First-principles data

rhombohedral ordered Cd0.75Zn0.25Se (space group R3m), at 1 gigapascals
functional: HSE06
relative volume change: -1.823 %

Si2C3 (space group I-4m2), at 10 GPa
functional: r2SCAN
relative volume change: -3.738 %

trigonal HfSSe (space group P3m1), at 1.5 gigapascals
functional: r2SCAN+D3(BJ)
relative volume change: -4.130 %

InGaAl2N4 (space group P-42m), at 5 GPa
functional: r2SCAN
relative volume change: -2.482 %

beta-KrF2 (space group P42/mnm), at 1.5 GPa
functional: r2SCAN+rVV10
remark: doubtful
relative volume change: -6.628 %

rhombohedral CaMgAsCl (space group R-3m), at 1.5 gigapascals
functional: HSE06+D3
relative volume change: -5.200 %

WFe2Ni (space group P4/mmm), at 5 GPa
functional: r2SCAN
relative volume change: -2.057 %

chalcopyrite AgAlSe2, at 2 gigapascals
functional: r2SCAN
relative volume change: -3.103 %

Ni4Zn3Al (space group I4/mmm), at 5 GPa
functional: r2SCAN
relative volume change: -2.713 %

tetragonal LaAgMo2O8 (space group I-4), at 20 gigapascals
functional: r2SCAN
relative volume change: -15.42 %

rhombohedral Be2CdZn2S5 (space group R3m), at 16 gigapascals
functional: r2SCAN
relative volume change: -14.16 %

CdIn2SiN4 (space group I-42m), at 10 GPa
functional: HSE06
relative volume change: -5.266 %

Cr2Mn3Al (space group P4/mmm), at 10 GPa
functional: r2SCAN
relative volume change: -3.616 %

Al6WO12 (space group R-3), at 2 GPa
functional: r2SCAN
relative volume change: -0.812 %

rhombohedral ordered Ga0.4Al0.6N (space group R3m), at 4 gigapascals
functional: r2SCAN
relative volume change: -1.864 %

rhombohedral F (space group R-3m), at 4.5 gigapascals
functional: r2SCAN+D3(BJ)
remark: doubtful
relative volume change: -22.45 %